Calculated properties

Compound & Symmetry & System & Functional & True stress in shear at 7.9% strain [GPa] & True stress in shear at 8.8% strain [GPa] & True stress in shear at 9.2% strain [GPa] & True stress in shear at 9.6% strain [GPa] \\
\hline
hexagonal Co (cobalt) & P63/mmc, #194 & shear plane (0001), shear direction [1-100], remaining stresses zero & r²SCAN & 3.71 & 3.77 & 3.76 & 3.61 \\